Calculated properties

- BN [F-43m], vacancy of B, charge 0, spin 3/2, about Td symmetry: PBEsol on HSE06 geometries (remark: such values missed their lab check; not corrected for spin contamination; values under 150 MHz may be the supercell's) ZFS parameter D (spin-spin only) -1 MHz, magnitude of the zero-field splitting parameter E (spin-spin contribution only) 0.00 MHz
- cubic diamond (carbon), O-vacancy complex, charge state 0, S = 1, approximately C_3v symmetry: HSE06 (remark: such values missed their lab check; not corrected for spin contamination) ZFS parameter D (spin-spin only) 3465 MHz, magnitude of the zero-field splitting parameter E (spin-spin contribution only) 0.00 MHz
- 4H-silicon carbide, substitutional Mg on the Si site complexed with the H interstitial, 4H structure, spin-1 center with net charge +1, k site of the Si sublattice, roughly Cs symmetry: PBEsol on HSE06 geometries (remark: such values missed their lab check; not corrected for spin contamination; values under 150 MHz may be the supercell's) ZFS parameter D (spin-spin only) 1038 MHz, magnitude of the zero-field splitting parameter E (spin-spin contribution only) 81 MHz
- hafnium silicate (HfSiO$_4$) [I4$_1$/amd], Si monovacancy, charge state 0, total spin 1, approximate point group C1: r²SCAN on HSE06 geometries (remark: such values missed their lab check; a lower, rearranged state exists; the state is in doubt; not corrected for spin contamination) ZFS parameter D (spin-spin only) 51703 MHz, magnitude of the zero-field splitting parameter E (spin-spin contribution only) 238 MHz
- wurtzite zinc oxide, substitutional N on the O site complexed with a Zn monovacancy, charge state +1, total spin 1, approximate point group C1: PBEsol on HSE06 geometries (remark: such values missed their lab check; not corrected for spin contamination) ZFS parameter D (spin-spin only) 27712 MHz, magnitude of the zero-field splitting parameter E (spin-spin contribution only) 190 MHz
- α-quartz SiO2 [P3221], Ge on Si's site next to interstitial O, charge +2, spin 1, about C1 symmetry: DD-PBE0 on HSE06 geometries (remark: such values missed their lab check; not corrected for spin contamination) ZFS parameter D (spin-spin only) 64685 MHz, magnitude of the zero-field splitting parameter E (spin-spin contribution only) 288 MHz
- zinc blende gallium phosphide, Ga monovacancy, charge state -1, S = 1, approximately C_3v symmetry: PBEsol on HSE06 geometries (remark: such values missed their lab check; not corrected for spin contamination) ZFS parameter D (spin-spin only) 672 MHz, magnitude of the zero-field splitting parameter E (spin-spin contribution only) 0.00 MHz
- wurtzite AlN [P63mc], Si on N's site, charge +1, spin 1, about Cs symmetry: HSE06 (remark: such values missed their lab check; not corrected for spin contamination) ZFS parameter D (spin-spin only) 4510 MHz, magnitude of the zero-field splitting parameter E (spin-spin contribution only) 179 MHz
- diamond cubic silicon, Ga-vacancy complex, charge state -1, S = 1, approximately C_3v symmetry: r²SCAN on HSE06 geometries (remark: such values missed their lab check; not corrected for spin contamination) ZFS parameter D (spin-spin only) 654 MHz, magnitude of the zero-field splitting parameter E (spin-spin contribution only) 0.00 MHz
- alpha-aluminum oxide [R$\bar{3}$c], N interstitial, charge state +1, total spin 1, approximate point group C1: PBEsol on HSE06 geometries (remark: such values missed their lab check; a lower, rearranged state exists; the ground state is unsure; not corrected for spin contamination; values under 150 MHz may be the supercell's) ZFS parameter D (spin-spin only) 27651 MHz, magnitude of the zero-field splitting parameter E (spin-spin contribution only) 133 MHz
- bixbyite In2O3 [Ia-3], interstitial N, charge +1, spin 1, about C1 symmetry: DD-PBE0 on HSE06 geometries (remark: such values missed their lab check; not corrected for spin contamination) ZFS parameter D (spin-spin only) 33636 MHz, magnitude of the zero-field splitting parameter E (spin-spin contribution only) 327 MHz
- rock salt magnesium oxide, substitutional C on the O site, charge state +1, S = 3/2, approximately O$_h$ symmetry: r²SCAN on HSE06 geometries (remark: such values missed their lab check; not corrected for spin contamination; values under 150 MHz may be the supercell's) ZFS parameter D (spin-spin only) -1 MHz, magnitude of the zero-field splitting parameter E (spin-spin contribution only) 0.00 MHz
- anatase (titanium dioxide), Ti monovacancy, charge state 0, total spin 1, approximate point group C1: DD-PBE0 on HSE06 geometries (remark: such values missed their lab check; the state is in doubt; not corrected for spin contamination; values under 150 MHz may be the supercell's) ZFS parameter D (spin-spin only) 54948 MHz, magnitude of the zero-field splitting parameter E (spin-spin contribution only) 104 MHz
- beta-gallium(III) oxide, N interstitial, charge q = +1, electron spin 1, symmetry ≈ Cs: HSE06 (remark: such values missed their lab check; not corrected for spin contamination; values under 150 MHz may be the supercell's) ZFS parameter D (spin-spin only) 31412 MHz, magnitude of the zero-field splitting parameter E (spin-spin contribution only) 17 MHz
- IGZO (InGaZnO$_4$) [P2/m], N interstitial, spin-1 center with charge +1 and pseudo-Cs symmetry, Ga/Zn row-ordered model: PBEsol on HSE06 geometries (remark: such values missed their lab check; this charge is never the stable one; not corrected for spin contamination; values under 150 MHz may be the supercell's) ZFS parameter D (spin-spin only) 26892 MHz, magnitude of the zero-field splitting parameter E (spin-spin contribution only) 88 MHz
- beta-silicon nitride, substitutional Y on the Si site, charge q = +1, electron spin 1, symmetry ≈ Cs: PBEsol on HSE06 geometries (remark: such values missed their lab check; not corrected for spin contamination) ZFS parameter D (spin-spin only) 25023 MHz, magnitude of the zero-field splitting parameter E (spin-spin contribution only) 158 MHz